CoIrSnTi in I-4m2 by SevenNet-0 (machine-learned potential) (remark: doubtful: it relaxed to a cell whose proportions differ from the given one's by over 8%) -> lowest optical phonon at the zone centre (negative if imaginary) 37.67 cm⁻¹
B2GaP3 in P3m1 by DFT (PBEsol) -> lowest optical phonon at the zone centre (negative if imaginary) 103.8 cm⁻¹
F2Mn2OSr2Te2 in I4/mmm, uniaxial [110] strain of -1.5% by CHGNet 0.3.0 (machine-learned potential) -> lowest optical phonon at the zone centre (negative if imaginary) 13.05 cm⁻¹
Ga4P3Sb in P-43m by DFT (r2SCAN) -> lowest optical phonon at the zone centre (negative if imaginary) 87.20 cm⁻¹, mean lattice thermal conductivity at 300 K 35.08 W/(m K), mean lattice thermal conductivity at 300 K with a single isotope of each element 36.55 W/(m K)
Sc3LuO6 in P3m1 by MACE-MPA-0 (machine-learned potential) -> lowest optical phonon at the zone centre (negative if imaginary) 83.38 cm⁻¹
Cu2InMg3 in P4/mmm, ε_biax = +1.5% in the (001) plane by DFT (r2SCAN) -> lowest optical phonon at the zone centre (negative if imaginary) 64.91 cm⁻¹
SnCd4Se2Te3 in R3m by DFT (r2SCAN) -> lowest optical phonon at the zone centre (negative if imaginary) 32.80 cm⁻¹
CsY2TlS4 in P-6m2, on the lattice of CsY2TlSe4 by DFT (PBEsol) -> lowest optical phonon at the zone centre (negative if imaginary) 27.71 cm⁻¹
wurtzite InP in P63mc, -0.75% uniaxial strain along [1-100] by DFT (r2SCAN) -> lowest optical phonon at the zone centre (negative if imaginary) 53.78 cm⁻¹, mean lattice thermal conductivity at 300 K 71.12 W/(m K), lattice thermal conductivity across the c axis at 300 K 71.96 W/(m K), lattice thermal conductivity along the c axis at 300 K 69.44 W/(m K), mean lattice thermal conductivity at 300 K with a single isotope of each element 71.74 W/(m K); vs experiment: unstrained InP (phase not stated): thermal conductivity = 0.68 W/(cm K) (substrate, typical value); unstrained InP (zincblende, F-43m): thermal conductivity = 0.7 W/(cm K) (300 K), thermal conductivity = 68 W/(m K) (298 K)
CCoN2 in P63/mmc, ε_biax = -2% in the (0001) plane by PET-OMAD-S (machine-learned potential) -> lowest optical phonon at the zone centre (negative if imaginary) 97.61 cm⁻¹
HfTiTe4 in P2/m, at 3 GPa by rVV10 -> lowest optical phonon at the zone centre (negative if imaginary) 74.64 cm⁻¹
O6Se2Sn in P21/c by DFT (r2SCAN) -> lowest optical phonon at the zone centre (negative if imaginary) 28.75 cm⁻¹
LiNSTh in R-3m by PET-MAD-S 1.6 (machine-learned potential) -> lowest optical phonon at the zone centre (negative if imaginary) 86.19 cm⁻¹
reidite (ZrSiO4) in I41/a, +0.8% biaxial strain in the (001) plane by DFT (r2SCAN) -> lowest optical phonon at the zone centre (negative if imaginary) 198.8 cm⁻¹
Ni5Ti in Cmmm, -3% strain along the [001] axis, no transverse cell relaxation by hybrid DFT (HSE06) -> lowest optical phonon at the zone centre (negative if imaginary) 170.6 cm⁻¹
In2O6SnZn in R3, +2.4% strain along the [0001] axis, no transverse cell relaxation by DFT (r2SCAN) -> lowest optical phonon at the zone centre (negative if imaginary) 96.72 cm⁻¹, mean electronic relative permittivity 4.409, long-wavelength refractive index (mean over directions) 2.100
Ag2CdSe4Si in I-42m, uniaxial [001] strain of -0.5% by DFT (r2SCAN) -> lowest optical phonon at the zone centre (negative if imaginary) 26.95 cm⁻¹
AsLi2Tl in Fm-3m by DFT (PBEsol) -> lowest optical phonon at the zone centre (negative if imaginary) 40.52 cm⁻¹
AlAs2In3Sb2 in P3m1, +2% strain along the [0001] axis, no transverse cell relaxation by DFT (r2SCAN) -> lowest optical phonon at the zone centre (negative if imaginary) 30.75 cm⁻¹
BaBiO3 in R3 by MACE-MPA-0 (machine-learned potential) -> lowest optical phonon at the zone centre (negative if imaginary) 84.37 cm⁻¹
rutile GeO2 in P42/mnm, [001], [100] shear strain component = +5.4% by hybrid DFT (HSE06) -> lowest optical phonon at the zone centre (negative if imaginary) 170.9 cm⁻¹
D03 Fe3Ga, at 6 gigapascals by DFT (r2SCAN) -> lowest optical phonon at the zone centre (negative if imaginary) 194.0 cm⁻¹
Mo2P3 in P-6m2 by DFT (PBEsol) -> lowest optical phonon at the zone centre (negative if imaginary) 144.1 cm⁻¹
AgF6Se in Fm-3m, at the lattice parameters of AgTeF6 by PET-MAD-S 1.6 (machine-learned potential) -> lowest optical phonon at the zone centre (negative if imaginary) 57.58 cm⁻¹